First-principles data

| Compound | Space group | Case | Method | Remark | Result |
|---|---|---|---|---|---|
| C on Si's site near the interface of nitrided SiO2 on the polar faces of 4H-SiC | - | 0.9 Å into the amorphous SiO2 from interface 2, the C face, (000-1), of 4H-SiC against nitrided SiO2, at a site bonded to 1 C + 3 O, Fermi level at the VBM of 4H-SiC, against graphite and Si | HISS | one site in one model; includes a wider rearrangement of the stack; not checked against measurements | formation energy (charge 0) 5.37 eV |
| SiH2 adsorbed on Ru/Si-terminated CsCl-type RuSi(110) precovered with 14.4 Si per nm² | - | 0.97 nm² cell | rev-vdW-DF2 | this method missed its lab check on clean surfaces; the surface itself rearranges | formation energy (against SiH4(g) and H2(g)) -0.29 eV; change in adsorption energy from the clean surface (positive if weaker) 0.53 eV |
| cyclo[CH2CHCHCHCHCHCHCH] on Al/Cu-terminated (001)-oriented η2-CuAl (axes chosen so that b < c < a) | - | - | RPBE//rev-vdW-DF2 | the same calculation in rev-vdW-DF2 missed its lab check | formation energy (against CH4(g) and H2(g)) 10.35 eV |
| interstitial O in non-crystalline In-Zn oxide of metal ratio In:Zn = 1:1 | - | at a site where it rests at charge 0 as a peroxide ion, with O bonded to Zn at 1.99 Å, In at 2.13 Å, Zn at 2.46 Å, and O bonded to Zn at 1.94 Å, In at 2.42 Å, Fermi level at the conduction band minimum, against ½O2 | r²SCAN | a learned potential made the glass; not checked against measurements, and a related check on crystals missed; one site in one model | formation energy (charge 0) 0.66 eV |
| an O vacancy in amorphous In-Ga-Sn oxide (In:Ga:Sn = 4:1:1) | - | mean over sites, Fermi level at the conduction band minimum, against ½O2 | DD-PBE0 | a learned potential made the glass; not checked against measurements | formation energy (charge +2) 2.91 eV |
| Ru(dmbd)(CO)2 adsorbed on Al/Ru-terminated RuAl(110) | - | dmbd: 2,3-dimethylbutadiene | RPBE//rev-vdW-DF2 | the same calculation in rev-vdW-DF2 missed its lab check | formation energy (against Ru(s), CH4(g), H2O(g) and H2(g)) 9.31 eV |
| CHCHCCHO adsorbed on Rh(100) | - | - | RPBE//rev-vdW-DF2 | the same calculation in rev-vdW-DF2 missed its lab check | formation energy (against CH4(g), H2O(g) and H2(g)) 5.37 eV |
| an interstitial O2 molecule in amorphous In-Ga-Zn oxide (In:Ga:Zn = 2:1:2) | - | at a site beside a void where it rests at charge 0 as a triplet O2 molecule, with O bonded to no metal, and O bonded to no metal, Fermi level at the conduction band minimum, against O2 gas | DD-PBE0 | a learned potential made the glass; not checked against measurements, and a related check on crystals missed; without dispersion; one site in one model | formation energy (charge -1) 0.54 eV; formation energy (charge -2) -0.87 eV |
| V_W near the a-HfO2/1L-WSe2 interface | - | 3.2 Å into the monolayer WSe2 from interface 1, at a site bonded to 6 Se, Fermi level at the VBM of monolayer WSe2, against bcc W | HISS | one site in one model; the carrier is trapped on other atoms nearby; a hybrid's energy for a metal is a doubtful reference; not checked against measurements | formation energy (charge -2) 6.91 eV |
| HfH(cyclo[CCHCHCHCH]) adsorbed on Hf/N-terminated HfN(100) | - | - | optB88-vdW//rev-vdW-DF2 | the same calculation in rev-vdW-DF2 missed its lab check | formation energy (against Hf(s), CH4(g) and H2(g)) 3.96 eV |
| CHCHCHC/Ir(100) adsorption system | - | - | RPBE//rev-vdW-DF2 | the same calculation in rev-vdW-DF2 missed its lab check | formation energy (against CH4(g) and H2(g)) 4.61 eV |
| near-interface Ga vacancy in a pseudomorphic In0.5Ga0.5As/InP(001) heterostructure | - | 5.2 Å into the In0.5Ga0.5As from interface 1, at a site bonded to 4 As, Fermi level at the VBM of In0.5Ga0.5As, against α-Ga | HSE06 | one site in one model; the defect moves or rebonds away from this site; a hybrid's energy for a metal is a doubtful reference; not checked against measurements | formation energy (charge +3) 3.01 eV; formation energy (charge +2) 3.17 eV; formation energy (charge 0) 3.59 eV |
| interstitial F in a non-crystalline In-Ga-Zn mixed oxide (In:Ga:Zn = 1:1:2 by moles of metal) | - | at a site where it rests at charge -1 as a fluoride ion, with F bonded to Zn at 1.95 Å, Ga at 2.00 Å, Zn at 2.47 Å, Fermi level at the conduction band minimum, against ½F2 | HISS | a learned potential made the glass; not checked against measurements; one site in one model | formation energy (charge -1) -3.58 eV |
| TiSi | Pnma | neutral Ti vacancy, rich limits set by the pure elements or spontaneous vacancies, ignoring other compounds | RPBE on r2SCAN geometries | not checked against measurements | formation energy (Ti-rich) 3.09 eV; formation energy (Si-rich) 1.61 eV |
| Si vacancy near the SiO2/Si0.75Ge0.25(001) interface (Si0.75Ge0.25 strained to Si) | - | 2.2 Å into the Si0.75Ge0.25 from interface 1, at a site bonded to 1 Ge + 3 Si, Fermi level at the VBM of Si0.75Ge0.25, against Si | HISS | one site in one model; includes a wider rearrangement of the stack; the carrier is trapped on other atoms nearby; its rebonding leaves an atom further out short of a bond; not converged with the cell's size; not checked against measurements | formation energy (charge -1) 3.34 eV |
| an O vacancy near the interface of amorphous HfO2 on amorphous Al2O3 | - | 3.0 Å into the amorphous HfO2 from interface 1, at a site bonded to 3 Hf, Fermi level at the VBM of amorphous HfO2, against O2 molecules | HISS | one site in one model; not checked against measurements | formation energy (charge +1) 2.01 eV; formation energy (charge 0) 6.49 eV |
| Zr(CH3O)(CH3) on Si-terminated ZrSi2(021) (cell axes c < a < b) | - | - | r2SCAN+rVV10//rev-vdW-DF2 | the same calculation in rev-vdW-DF2 missed its lab check | formation energy (against Zr(s), CH4(g), H2O(g) and H2(g)) -1.03 eV |
| Ni(CH2CHCH2)Cp adsorbed on Ni/Si-terminated NiSi(111) precovered with 1.7 CH2CHCH2 per nm² | - | 1.16 nm² cell | r2SCAN+rVV10//rev-vdW-DF2 | the same calculation in rev-vdW-DF2 missed its lab check on clean surfaces | formation energy (against Ni(CH2CHCH2)Cp(g)) -2.03 eV |
| hydrogen interstitial (H_i) in the vicinity of the interface between HfO2/SiO2 and Si0.75Ge0.25(001) coherently strained to silicon | - | 1.3 Å into the amorphous SiO2 from interface 1, the upper (001) face of Si0.75Ge0.25 against SiO2, bonded to 1 Si at charge +1, bonded to 1 Si at charge -1, Fermi level at the VBM of Si0.75Ge0.25, against H2 molecules | HSE06 | one site in one model; not checked against measurements | formation energy (charge -1) 1.04 eV |
| H interstitial defect in the vicinity of the orthorhombic HfO2(100)/a-SiO2 interface | - | 4.0 Å into the orthorhombic HfO2 from interface 2, bonded to 1 O at charge +1, bonded to 3 Hf at charge -1, Fermi level at the VBM of orthorhombic HfO2, against H2 molecules | r²SCAN | one site in one model; the H stays a proton, with its electrons on the stack's own atoms; not checked against measurements | formation energy (charge 0) 2.50 eV |
| interstitial hydrogen close to the interface between SiO2 and GaN(1-100) | - | 4.6 Å into the amorphous SiO2 from interface 1, bonded to 1 O at charge +1, bonded to 1 Si at charge -1, Fermi level at the VBM of GaN, against H2 molecules | r²SCAN | one site in one model; its depth differs with its charge; not checked against measurements | formation energy (charge +1) -1.56 eV; formation energy (charge -1) 4.29 eV |
| SiH2I adsorbed on Si-terminated CoSi2(111) precovered with 5.4 Co per nm² | - | 1.12 nm² cell | optB88-vdW//rev-vdW-DF2 | the same calculation in rev-vdW-DF2 missed its lab check on clean surfaces | formation energy (against SiH4(g), HI(g) and H2(g)) -3.34 eV; change in adsorption energy from the clean surface (positive if weaker) -1.57 eV |
| Ni(CH2CHCH2)/SiCl-covered δ-Ni2Si(100) (b < a < c, Ni-terminated, 8.6 SiCl/nm²) | - | 1.05 nm² cell | r2SCAN+rVV10//rev-vdW-DF2 | the same calculation in rev-vdW-DF2 missed its lab check on clean surfaces; the layer rearranges into a lower form than its reference | formation energy (against Ni(s), CH4(g) and H2(g)) 4.18 eV |
| In on Hf's site near the interface of amorphous HfO2 on amorphous In3GaZn2O8 | - | 5.6 Å into the amorphous HfO2 from interface 2, at a site bonded to 6 O, Fermi level at the VBM of amorphous In3GaZn2O8, against tetragonal In and hcp Hf | HSE06 | one site in one model; a hybrid's energy for a metal is a doubtful reference; not checked against measurements | formation energy (charge +1) 6.16 eV; formation energy (charge 0) 7.68 eV; formation energy (charge -1) 8.80 eV |
| interstitial F in non-crystalline Ga-Zn oxide of metal ratio Ga:Zn = 1:2 | - | at a site where it rests at charge -1 as a fluoride ion, with F bonded to Zn at 2.06 Å, Zn at 2.12 Å, Zn at 2.12 Å, Fermi level at the conduction band minimum, against ½F2 | HSE06 | a learned potential made the glass; not checked against measurements; one site in one model | formation energy (charge -1) -3.68 eV |
| intermetallic Ni2Al3 | #164 | neutral V_Al | optB86b-vdW on r2SCAN geometries | not checked against measurements | formation energy (against bulk Al) 2.96 eV |
| oxygen vacancy near the interface of germanium (110) with GeO2 | - | 0.3 Å into the amorphous GeO2 from interface 1, at a site bonded to 2 Ge, Fermi level at the VBM of Ge, against O2 molecules | HSE06 | one site in one model; not checked against measurements | formation energy (charge 0) 2.37 eV |
| substitutional Zn on an Si site near the amorphous SiO2/amorphous InGaZnO4 interface | - | 1.0 Å into the amorphous SiO2 from interface 1, at a site bonded to 4 O, Fermi level at the VBM of amorphous InGaZnO4, against hcp Zn and Si | r²SCAN | one site in one model; not converged with the cell's size; not checked against measurements | formation energy (charge 0) 8.61 eV; formation energy (charge -2) 9.37 eV |
| SiH2I adsorbed on (112)-oriented, Si-terminated tetragonal WSi2 after prior adsorption of 14.5 F atoms/nm² | - | 1.24 nm² cell | optB88-vdW//rev-vdW-DF2 | the same calculation in rev-vdW-DF2 missed its lab check on clean surfaces; the surface itself rearranges; the layer rearranges into a lower form than its reference; the layer has a lower arrangement that the search missed; may include a further rebuilding of the surface | formation energy (against SiH4(g), HI(g) and H2(g)) -0.72 eV |
| self-trapped holes (a peroxide at charge +2) in amorphous In-Zn oxide (In:Zn = 5:1) | - | on atoms within a few Å of an O site at the top of the valence band, originally bonded to In at 2.16 Å, In at 2.16 Å, In at 2.25 Å, In at 2.49 Å, Fermi level at the conduction band minimum, against the perfect film | HISS | a learned potential made the glass; not checked against measurements, and a related check on crystals missed; a single hole may be bound too weakly; one site in one model | formation energy (charge +1) 1.79 eV |
| adsorbed Ru atom on O-covered Ru(10-15) (O coverage 11.8 nm⁻²) | - | 1.35 nm² cell | rev-vdW-DF2 | this method missed its lab check on clean surfaces; the layer rearranges into a higher form than its reference, and a lower one may exist; the search may have missed a lower arrangement of the layer | formation energy (against Ru(s)) -0.08 eV; change in adsorption energy from the clean surface (positive if weaker) -0.50 eV |
| N(CH3)2 adsorbed on the Al-terminated Al3Ta(110) surface precovered with 17.2 Al atoms/nm² | - | 1.4 nm² cell | optB88-vdW//rev-vdW-DF2 | the same calculation in rev-vdW-DF2 missed its lab check on clean surfaces | formation energy (against CH4(g), NH3(g) and H2(g)) 0.58 eV; change in adsorption energy from the clean surface (positive if weaker) 0.06 eV |